Computed values

| Crystal | Space group | Case | measured | Method | Remark | Result |
|---|---|---|---|---|---|---|
| CdPbBr4 | - | 2D sheet, biaxially strained in plane by +0.5% | - | PBE | - | hole effective mass mh* harmonically averaged over directions 1.144 m_e; strain-induced change in total energy 0.215 meV per atom; avg. in-plane σ2D (tension > 0) 0.128 N/m |
| HfTiO4 | I41md | +2.25% biaxial strain in the (001) plane, other dimensions held | - | LDA | - | hole effective mass mh* harmonically averaged over directions 2.767 m_e; strain-induced change in total energy 16.72 meV per atom; direction-averaged in-plane stress σip (positive for tension) 10.02 GPa |
| GaInSeTe | P3m1 | [11-20], [1-100] shear strain component = +3.6% | - | PBE+D3(BJ) | doubtful: the gap is so narrow that the bands may be inverted | hole effective mass mh* harmonically averaged over directions 0.119 m_e |
| 24R-SiC | R3m | - | SiC (4H, P63mc): hole mass = 1 m_e (density-of-states) | PBEsol | - | hole effective mass mh* harmonically averaged over directions 0.618 m_e |
| CdCaAsBr | Pmm2 | P = 1 GPa | - | GLLB-SC | doubtful | hole effective mass mh* harmonically averaged over directions 2.208 m_e |
| BaSeO4 | F-43m | - | - | PBE | doubtful | hole effective mass mh* harmonically averaged over directions 2.140 m_e |
| zinc-blende BP | F-43m | - | - | PBE | - | hole effective mass mh* harmonically averaged over directions 0.280 m_e |
| Cd2BaP2 | P-3m1 | under biaxial strain of +1% in the (11-20) plane, other dimensions fixed | - | r2SCAN | - | hole effective mass mh* harmonically averaged over directions 0.187 m_e |
| InSe | - | sheet, +2% uniaxial strain along a shortest lattice vector | - | PBEsol | - | hole effective mass mh* harmonically averaged over directions 0.660 m_e; strain-induced change in total energy 1.560 meV per atom; uniaxial membrane stress (negative in compression) 0.573 N/m |
| ordered Si0.5Ge2.5N4 | I-4 | +0.75% (001) biaxial strain | - | PBEsol | doubtful | hole effective mass mh* harmonically averaged over directions 1.423 m_e |
| Na4SeSO8 | F222 | -2.4% [100] uniaxial strain | - | PBEsol | doubtful | hole effective mass mh* harmonically averaged over directions 4.723 m_e |
| NaAsSe2 | R-3m | - | - | r2SCAN | doubtful | hole effective mass mh* harmonically averaged over directions 0.884 m_e |